Computed values

formula  system  functional  remark  core-level C 1s binding-energy shift (relative to C bonded to H and 2 N in gaseous imidazole) [eV]
OH-terminated α-cristobalite SiO2(101) bearing 4.9 single Si–OH groups per square nanometer  C atom (in a molecule with no bond to the surface; bonded to H and 2 N) of intact adsorbed imidazole, adsorbed at a surface density of 0.61 × 10¹⁴ per cm²  PBEsol ΔSCF on r²SCAN+rVV10 geometries  not checked against measurements  -0.14